With PBE0-D3(BJ)//ωB97X-D3(BJ), we obtain for the gas-phase dissociative ionization e⁻ + InCl2(dmp) → InCl2⁺ + dmp + 2 e⁻ (dmp: 3-dimethylaminopropyl) (remark: not checked against measurements) a thermochemical threshold E_th(0 K) of 11.53 eV.
Calculations on dissociative ionization of gas-phase SeOCl2 by electron impact to give SeCl2⁺ + O + 2e⁻ with PBE0-D3(BJ)//ωB97X-D3(BJ) (remark: not checked against measurements) yield a thermochemical threshold E_th(0 K) of 12.78 eV.
Calculations on the gas-phase ion-pair formation e⁻ + MeOH → OCH3⁺ (rearranged) + H⁻ + e⁻ (parent molecule: methanol) with r2SCAN-D4//ωB97X-D3(BJ) (remark: not checked against measurements) yield a thermochemical threshold E_th(0 K) of 10.91 eV.
Calculations on the electron-induced dipolar dissociation of gaseous CrOF4 into F⁻ and CrOF3⁺ with PBE0-D3(BJ)//ωB97X-D3(BJ) (remark: not checked against measurements) yield a thermochemical threshold E_th(0 K) of 9.68 eV.
With ωB97M-V//ωB97X-D3(BJ), we obtain for the electron-induced loss of a singly charged oxygen cation from gas-phase TeOF4 leaving neutral TeF4 and 2 free electrons (remark: not checked against measurements) a thermochemical threshold E_th(0 K) of 15.42 eV.
With ωB97M-V//ωB97X-D3(BJ), we obtain for the electron-induced dipolar dissociation of gaseous CClI3 into Cl⁻ and CI3⁺ (remark: not checked against measurements) a thermochemical threshold E_th(0 K) of 6.79 eV.
Calculations on the gas-phase ion-pair formation e⁻ + SiN → Si⁻ + N⁺ + e⁻ (parent molecule: silicon mononitride) with CCSD(T)//ωB97X-D3(BJ) (remark: not checked against measurements) yield a thermochemical threshold E_th(0 K) of 17.41 eV.
Calculations on the gas-phase dissociative ionization e⁻ + SiH3(iPr) → SiH2(iPr)⁺ + H + 2 e⁻ with r2SCAN-D4//ωB97X-D3(BJ) (remark: not checked against measurements) yield a thermochemical threshold E_th(0 K) of 10.77 eV.
Calculations on the gas-phase dissociative ionization e⁻ + MoO2EtCl → MoO2Cl + C2H5⁺ + 2 e⁻ with B2GP-PLYP-D3(BJ)//ωB97X-D3(BJ) (remark: not checked against measurements) yield a thermochemical threshold E_th(0 K) of 11.05 eV.
Calculations on the gas-phase dissociative ionization e⁻ + 2-C4F6 → CF3CC + CF3⁺ + 2 e⁻ (parent molecule: hexafluoro-2-butyne) with B2GP-PLYP-D3(BJ)//ωB97X-D3(BJ) (remark: this method's mean absolute error is over its lab check's limit) yield a thermochemical threshold E_th(0 K) of 14.45 eV.
With PBE0-D3(BJ)//ωB97X-D3(BJ), we obtain for dissociative electron attachment to gas-phase AgCl(N2) yielding Cl⁻ and Ag(N2) (remark: not checked against measurements; a ligand is only loosely held, with no true bond) a thermochemical threshold E_th(0 K) of 0.11 eV.
Calculations on dissociative electron attachment to gas-phase TaCl3(OH) yielding Cl⁻ and TaCl2(OH) with PBE0-D3(BJ)//ωB97X-D3(BJ) (remark: not checked against measurements; a ground state's spin is unsure) yield a thermochemical threshold E_th(0 K) of 0.83 eV.
With CCSD(T)//ωB97X-D3(BJ), we obtain for the ion-pair process e⁻ + Rh(SiH3)(CO)2 → [Rh(CO)2]⁻ + [SiH3]⁺ + e⁻ (gas phase) (remark: not checked against measurements) a thermochemical threshold E_th(0 K) of 8.87 eV.
With CCSD(T)//ωB97X-D3(BJ), we obtain for the gas-phase dissociative electron attachment e⁻ + Sb(OMe)3 → Sb(OMe)2⁻ + OCH3 (remark: not checked against measurements) a thermochemical threshold E_th(0 K) of 2.14 eV.
With CCSD(T)//ωB97X-D3(BJ), we obtain for the gas-phase ion-pair formation e⁻ + BMeF → BF⁺ + CH3⁻ + e⁻ (remark: not checked against measurements) a thermochemical threshold E_th(0 K) of 13.04 eV.
Calculations on the gas-phase ion-pair formation e⁻ + SnMe(NMe2)2 → Sn(NMe2)2⁺ + CH3⁻ + e⁻ with r2SCAN-D4//ωB97X-D3(BJ) (remark: not checked against measurements) yield a thermochemical threshold E_th(0 K) of 7.94 eV.